DFT results

When a neutral Al vacancy (next to 5 Al, 5 Co and 4 Ru) in RuCo3CuAl3 [P4mm] (32-atom cell, from the pure elements) is calculated with r2SCAN+rVV10 (remark: doubtful: it includes the strain energy of another functional's geometry), the formation energy is 4.03 eV.

When substitutional Cu on the Ta site in orthorhombic lanthanum tantalate (1/4 substitution) is calculated with DFT-PBEsol, the calculated widest gap near the Fermi level is 2.825 eV and the calculated gap between filled and empty levels is 0.120 eV.

When neutral H at an interstitial site in ordered MoS1.5Te0.5 [P2/m] (24-atom supercell, elemental reference states) is calculated with r2SCAN+D3(BJ), the formation energy is 1.33 eV.

When BaSrCl4 [R-3m] is calculated with DFT-HSE06, the volume is 30.8 Å³ per atom.

When chalcopyrite silver aluminum sulfide is calculated with DFT-HSE06, the formation energy is -0.89 eV per atom.

When a Mo4W3(110) slab [C2/m] (thickness t = 12.9 Å) is calculated with DFT-r2SCAN, the work function is 4.36 eV.

We ran DFT (LDA) on a TlCs2Cl5(100) slab [I4mm] (thickness t = 11.6 Å) (remark: doubtful: it includes the strain energy of another functional's geometry) and found that its surface energy is 0.17 J/m².

We ran PBEsol+DMFT on VAlO3 [P21/m] (remark: not the ground state) and found that its calculated band gap is 2.25 eV.

When substitutional Mn on the Pt site in L10 PtCo (1/16 substitution) is calculated with DFT-r2SCAN, the substitution energy is 0.02 eV.

When Cu8AuAgHf2 [P-4m2] is calculated with GAM (remark: doubtful: it includes the strain energy of another functional's geometry), the energy of mixing from HfAuCu4 and HfAgCu4 in the F-43m structure is -0.542 meV/atom.

When In8AuAg3 [Ibam] is calculated with DFT-r2SCAN, the density of states within about 0.4 eV of the Fermi level is 0.346 states/eV per atom.

When an Ir6Zr2B(111) slab [Fm-3m] (thickness t = 13.9 Å) is calculated with DFT-PBEsol, the density of states within about 0.2 eV of the Fermi level is 0.461 states/eV per atom.

We ran DFT-PBEsol on Mn3Sb2 [R-3m] and found that its lattice constant a is 5.307 Å, its lattice constant c is 19.67 Å, its density is 8.480 g/cm³, its mean distance to the nearest neighbour is 2.584 Å and its shortest distance between two atoms is 2.548 Å.

We ran DFT-PBEsol on substitutional Ge on the Sb site in SbFeO2F2 [C2/c] (1/6 substitution) and found that its substitution energy is 0.69 eV.

We ran HISS on a Mg2RaS3(010) slab [Immm] (thickness t = 5.2 Å) and found that its electron affinity is 2.04 eV.

When a PdPtTe2Se2(010) slab [P2_1/c] (thickness t = 16.3 Å) is calculated with DFT-HSE06, the work function is 5.08 eV.